Calculated properties

monoclinic Pd₄InGaAl₄ (No. 12) (at 3 GPa) was studied in MS-PBEl, where its calculated band gap equals 0.00 eV.